formula, symmetry, case, method, result
In2GaAs3, C2/m, at 2 GPa, HSE06 hybrid DFT, computed band gap 0.00 eV
In2O2ClBr, Pmm2, -, HSE06+D3, volume 20.8 Å³/atom